Cs2Na3LiF6 (#5)
functional: RPA@r2SCAN
energy of mixing from CsNa2F3 and CsLi2F3 in the Immm structure: 7.1 meV/atom

CsNaLiF3 (I4mm)
functional: AM05
remark: doubtful: the cell and its end members may not have kept one structure
energy of mixing from CsNa2F3 and CsLi2F3 in the Immm structure: 13.06 meV/atom